Within r²SCAN+rVV10, Ba2Sr4Bi3F2 in I4/mmm is found to have a barium site moment of 0.06 μB.

monoclinic Ba2Y3Sn4 in #14 was studied in r2SCAN, where its avg. Bader vol. (Ba) equals 29.3 Å³, its avg. Bader vol. (Y) equals 19.6 Å³ and its avg. Bader vol. (Sn) equals 44.2 Å³.

Within r²SCAN+rVV10, rhombohedral GdTlPo2 in #166 is found to have a hole effective mass mh* in the (001) plane of 0.29 m0 and a c-axis hole effective mass of 0.16 m0.

monoclinic C10H6Cl2N2O2 in #14 was studied in r²SCAN+rVV10, where its conduction-band effective mass equals 1.60 m0.

Rb2Cd3SnP4 in Cm was studied in r²SCAN+rVV10, where its avg. Bader vol. (Rb) equals 28.0 Å³, its avg. Bader vol. (Cd) equals 21.7 Å³, its avg. Bader vol. (Sn) equals 23.1 Å³ and its avg. Bader vol. (P) equals 30.9 Å³.

BaCu2Ge in Pmmn was studied in r2SCAN, where its computed band-gap energy equals 0.00 eV.

hexagonal La8RuIn3 in #186 was studied in r2SCAN, where its average volume per atom equals 32.0 Å³/atom.

monoclinic RbNaTl2I4 in #10 was studied in r²SCAN+rVV10 shifted to the HSE06 gap, where its static refractive index n(0) equals 2.05, its ε∞ equals 4.19, its real refractive index (589 nm) equals 2.14, its long-wavelength Δn equals 0.015, its Δn(589 nm) equals 0.018 and its Abbe coefficient equals 15.

Within r²SCAN shifted to the HSE06 gap, La2CuScS5 in Pnma is found to have a computed E_onset − Eg of 0.80 eV, a direct optical absorption onset E_onset at 10 μm⁻¹ of 3.05 eV, a direct absorption coefficient at 589 nm of 0.86 per μm and an ideal solar conversion efficiency of a 0.5 micron thick PV cell without phonon-assisted absorption of 16.6 %.

triclinic C2H18F6N8O2Si in #2 was studied in r²SCAN+rVV10, where its average net Bader charge per Si atom equals 3.41 e, its average net Bader charge per C atom equals 1.83 e, its average net Bader charge per O atom equals -1.25 e, its average net Bader charge per N atom equals -1.08 e, its average net Bader charge per H atom equals 0.51 e and its average net Bader charge per F atom equals -0.87 e.

monoclinic FrAs2 in #12 was studied in r²SCAN+rVV10 shifted to the HSE06 gap, where its computed E_onset − Eg equals 0.51 eV, its direct optical absorption onset E_onset at 10 μm⁻¹ equals 2.25 eV, its direct absorption coefficient at 589 nm equals 7.4 per μm and its ideal solar conversion efficiency of a 0.5 micron thick PV cell without phonon-assisted absorption equals 18.7 %.

cubic BaCaHfSnO6 in #216 was studied in r2SCAN, where its average volume per atom equals 13.8 Å³/atom.

Within r2SCAN, trigonal LaScTeO6 in #163 is found to have a stiffness coefficient c11 of 244 GPa, a stiffness coefficient c12 of 119 GPa, a stiffness coefficient c13 of 91.7 GPa, a stiffness coefficient c33 of 157 GPa, a stiffness coefficient c44 of 59.8 GPa and a stiffness coefficient c15 of 21.2 GPa.

tetragonal HfTi2Ru3 in #123 was studied in r2SCAN, where its ħω_p equals 4.39 eV, its √⟨v_F²⟩ equals 7.23 ×10⁵ m/s, its λ × ρ0 equals 18.8 ×10⁻¹⁶ Ω m², its minimum plasma frequency equals 4.36 eV, its ħω_p (max) equals 4.44 eV and its ρ × λ (best axis) equals 17.9 ×10⁻¹⁶ Ω m².

Within HSE06, monoclinic MgCd2WO6 in #14 is found to have a computed minimum direct band gap of 4.17 eV, a computed band gap with SOC of 3.98 eV and a computed SOC-corrected minimum direct gap of 4.12 eV.

monoclinic La2FeInO6 in #14 was studied in r²SCAN+U, where its average net Bader charge per La atom equals 2.15 e, its average net Bader charge per Fe atom equals 1.92 e, its average net Bader charge per In atom equals 1.92 e and its average net Bader charge per O atom equals -1.36 e.